First-principles data

formula & symmetry & case & functional & result \\
\hline
Nb3O5 & Cc & - & DFT-r2SCAN & Nb–O nearest-neighbor distance 2.00 Å \\
CdCu2GeS2Se2 & C2 & - & DFT-r2SCAN & mean phonon frequency ⟨ω⟩ for Cu atoms 113 cm^-1; mean phonon frequency ⟨ω⟩ for Cd atoms 96 cm^-1; mean phonon frequency ⟨ω⟩ for Ge atoms 196 cm^-1; mean phonon frequency ⟨ω⟩ for Se atoms 156 cm^-1; mean phonon frequency ⟨ω⟩ for S atoms 266 cm^-1 \\
Ag2SSnTe2 & Cmc21 & at T = 300 K & r2SCAN+rVV10 & 50% thermal conductivity accumulation frequency at 100 nm grain size 22 cm^-1; 90% thermal conductivity accumulation frequency at 100 nm grain size 76 cm^-1 \\
BO8P2RbZn & P-1 & - & DFT-r2SCAN & ω_max 1233 cm^-1; maximum ω_LO(Γ) 1233 cm^-1; average phonon wavenumber 520 cm^-1; Debye temperature from the mean phonon frequency 998 K; largest phonon band gap 134 cm^-1; zero-point energy 96.7 meV atom⁻¹ \\
Bi2CoO8Ru & Cmmm & at T = 600 K & r2SCAN+U & intragranular κ_lat along the a axis (grain size 100 nm) 4.3 W/m·K; κ_L ∥ b (within one 100 nm grain) 3.9 W/m·K; lattice thermal conductivity along the c axis within a single 100 nm grain 4.4 W/m·K \\
Ga2SeSi & I-42d & n-type carriers & r2SCAN + SOC & largest ratio of power factor to scattering time at 300 K 17 ×10¹⁰ W/(m K² s); largest ratio of power factor to scattering time at 600 K 60 ×10¹⁰ W/(m K² s); largest ratio of power factor to scattering time at 900 K 110 ×10¹⁰ W/(m K² s) \\
CaMnO8Se2 & I-4m2 & - & r2SCAN+U & average second-order on-site IFC of Ca atoms 148 N/m; average second-order on-site IFC of Mn atoms 71 N/m; average second-order on-site IFC of Se atoms 949 N/m; average second-order on-site IFC of O atoms 263 N/m \\
hexagonal OZr & - & O 1s XPS peak, reference: IrO2, in space group 136 & DFT-r2SCAN & binding energy below the Fermi energy 531.88 eV; core-level shift 1.88 eV; initial-state shift 1.21 eV; final-state part of the XPS binding energy shift 0.67 eV \\